First-principles data

* KNb3O7 [I-4m2]: r²SCAN transparency bandwidth above the lowest plasmon energy 1.39 eV, energy width of the hyperbolic regime 0.84 eV, chroma in the L*a*b* color space 35, CIE 1976 lightness (L*) 46, red–green coordinate a* 33, b* value 11
* cubic Li$_{2}$MgBi [#225]: r2SCAN+rVV10 transparency bandwidth above the lowest plasmon energy 0.00 eV, energy width of the hyperbolic regime 0.00 eV, chroma in the L*a*b* color space 10, CIE 1976 lightness (L*) 74, red–green coordinate a* -5, b* value -9
* rhombohedral Li$_{2}$C$_{6}$I [#160]: r2SCAN+rVV10 transparency bandwidth above the lowest plasmon energy 1.34 eV, energy width of the hyperbolic regime 2.07 eV, chroma in the L*a*b* color space 79, CIE 1976 lightness (L*) 74, red–green coordinate a* 3, b* value 79
* cubic Pd$_{9}$Al$_{16}$ [#225]: r²SCAN transparency bandwidth above the lowest plasmon energy 0.00 eV, energy width of the hyperbolic regime 0.00 eV, chroma in the L*a*b* color space 37, CIE 1976 lightness (L*) 90, red–green coordinate a* -8, b* value 36
* tetragonal yttrium dibromide [#139]: r2SCAN+rVV10 transparency bandwidth above the lowest plasmon energy 0.00 eV, energy width of the hyperbolic regime 0.71 eV, chroma in the L*a*b* color space 43, CIE 1976 lightness (L*) 59, red–green coordinate a* 9, b* value 42
* orthorhombic KNb$_{2}$O$_{5}$ [#65]: r²SCAN transparency bandwidth above the lowest plasmon energy 1.66 eV, energy width of the hyperbolic regime 0.55 eV, chroma in the L*a*b* color space 24, CIE 1976 lightness (L*) 35, red–green coordinate a* 22, b* value -9
* tetragonal Hf$_{2}$TaN$_{4}$ [#139]: r²SCAN transparency bandwidth above the lowest plasmon energy 0.00 eV, energy width of the hyperbolic regime 0.00 eV, chroma in the L*a*b* color space 8, CIE 1976 lightness (L*) 61, red–green coordinate a* -6, b* value -5
* rhombohedral K$_{2}$Ag$_{3}$BH$_{4}$ [#146]: r2SCAN+rVV10 transparency bandwidth above the lowest plasmon energy 0.20 eV, energy width of the hyperbolic regime 2.24 eV, chroma in the L*a*b* color space 11, CIE 1976 lightness (L*) 86, red–green coordinate a* -4, b* value 10
* tetragonal YZrN$_{2}$ [#141]: r²SCAN transparency bandwidth above the lowest plasmon energy 0.43 eV, energy width of the hyperbolic regime 0.00 eV, chroma in the L*a*b* color space 67, CIE 1976 lightness (L*) 72, red–green coordinate a* 34, b* value 58
* tetragonal BeSbBr$_{4}$ [#112]: r2SCAN+rVV10 transparency bandwidth above the lowest plasmon energy 1.32 eV, energy width of the hyperbolic regime 1.77 eV, chroma in the L*a*b* color space 25, CIE 1976 lightness (L*) 52, red–green coordinate a* 24, b* value 6
* half-Heusler MgPdSb [F-43m]: r²SCAN transparency bandwidth above the lowest plasmon energy 0.32 eV, energy width of the hyperbolic regime 0.00 eV, chroma in the L*a*b* color space 59, CIE 1976 lightness (L*) 51, red–green coordinate a* 58, b* value -10
* orthorhombic NaTlI [#63]: r2SCAN+rVV10 transparency bandwidth above the lowest plasmon energy 0.00 eV, energy width of the hyperbolic regime 1.64 eV, chroma in the L*a*b* color space 10, CIE 1976 lightness (L*) 70, red–green coordinate a* 0.00, b* value 10
* 2H-tantalum disulfide: r²SCAN transparency bandwidth above the lowest plasmon energy 0.59 eV, energy width of the hyperbolic regime 0.52 eV, chroma in the L*a*b* color space 8, CIE 1976 lightness (L*) 55, red–green coordinate a* 2, b* value -8
* NbSe4 [C2/c]: r²SCAN transparency bandwidth above the lowest plasmon energy 0.12 eV, energy width of the hyperbolic regime 0.53 eV, chroma in the L*a*b* color space 4, CIE 1976 lightness (L*) 60, red–green coordinate a* -4, b* value 0.00
* tetragonal SrBiI [#129]: r²SCAN transparency bandwidth above the lowest plasmon energy 0.03 eV, energy width of the hyperbolic regime 2.10 eV, chroma in the L*a*b* color space 50, CIE 1976 lightness (L*) 78, red–green coordinate a* 4, b* value 50
* cubic indium monotelluride [#216]: r2SCAN+rVV10 transparency bandwidth above the lowest plasmon energy 0.04 eV, energy width of the hyperbolic regime 0.00 eV, chroma in the L*a*b* color space 7, CIE 1976 lightness (L*) 59, red–green coordinate a* -3, b* value -6